Task: estimate the DFT (PBEsol) result for MgCdS2 in R3m, rhombohedral.
Answer: ΔE_f -1.0 eV per atom

Q: What does HSE06 hybrid DFT give for ScPtZn in I4mm, tetragonal (remark: doubtful: it includes the strain energy of another functional's geometry)?
A: The ΔE_f is -1.0 eV per atom.

Q: What does MACE-MPA-0 (machine-learned potential) give for CaAg2Se2 in P-3m1?
A: The ΔE_f is -0.9 eV per atom.

Task: estimate the RPA@r2SCAN result for NaSrAlF6 in P312, trigonal.
Answer: ΔE_f -3.8 eV per atom

Task: estimate the r2SCAN+rVV10 result for AsSb3Se3Te3 in Pm.
Answer: ΔE_f -0.2 eV per atom

When Y2O3 (Ia-3) is measured, the formation enthalpy is -1900 kJ/mol, or -3.9 eV/atom (298 K).
Task: estimate the DFT-LDA result for Y2O3 in R-3c.
Answer: ΔE_f -3.9 eV per atom

Task: estimate the r2SCAN meta-GGA result for ScZrSnC in P-6m2, hexagonal.
Answer: ΔE_f -0.9 eV per atom

Task: estimate the HSE06 hybrid DFT result for CaYAu2Ge2 in P-3m1, trigonal.
Answer: ΔE_f -0.8 eV per atom

Task: estimate the DFT (PBEsol) result for MgIn2S4 (magnesium indium sulfide) in I-42m, tetragonal.
Answer: ΔE_f -0.8 eV per atom

Q: What does r2SCAN meta-GGA give for Mg3BeH4F4 in C2, monoclinic?
A: The ΔE_f is -1.8 eV per atom.

Q: What does HSE06 hybrid DFT give for Sr3PbS4 in P4/mmm, tetragonal (remark: doubtful: it includes the strain energy of another functional's geometry)?
A: The ΔE_f is -1.9 eV per atom.

Q: What does HSE06 hybrid DFT give for LiTiZnGa in Pmmm, orthorhombic?
A: The ΔE_f is -0.3 eV per atom.

Task: estimate the r2SCAN meta-GGA result for NaLi5H4At2 in C222.
Answer: ΔE_f -0.7 eV per atom

Task: estimate the PET-OMat-S (machine-learned potential) result for Zn4SeTe3 in Cmmm.
Answer: ΔE_f -0.2 eV per atom

Task: estimate the PET-MAD-S 1.6 (machine-learned potential) result for La2CuAu in Amm2, orthorhombic.
Answer: ΔE_f -0.5 eV per atom

Task: estimate the PET-OMAD-S (machine-learned potential) result for BaAgCuAs2 in I-4m2, tetragonal.
Answer: ΔE_f -0.5 eV per atom

Task: estimate the r2SCAN+D4 result for BeZnSe2 in P-4m2, tetragonal.
Answer: ΔE_f -0.9 eV per atom

Q: What does DFT (PBEsol) give for CoMoN2 in P63mc, hexagonal?
A: The ΔE_f is -0.2 eV per atom.

Q: What does LAK give for CuNb2Sb3 in P-4m2, tetragonal?
A: The ΔE_f is -0.1 eV per atom.

Q: What does DFT-LDA give for Sr2AgAl in Fm-3m?
A: The ΔE_f is -0.2 eV per atom.

Q: What does optB88-vdW give for TiPtS4 in P-3m1, trigonal?
A: The ΔE_f is -1.1 eV per atom.

Task: estimate the r2SCAN meta-GGA result for RbKMgH4 in I4mm.
Answer: ΔE_f -0.3 eV per atom

Q: What does DFT-LDA give for RuNi2Al3 in P4/mmm, tetragonal (remark: doubtful: it includes the strain energy of another functional's geometry)?
A: The ΔE_f is -0.7 eV per atom.

Task: estimate the SCAN+rVV10 result for CuYTe2 in I-42d, tetragonal (remark: doubtful: it includes the strain energy of another functional's geometry).
Answer: ΔE_f -0.7 eV per atom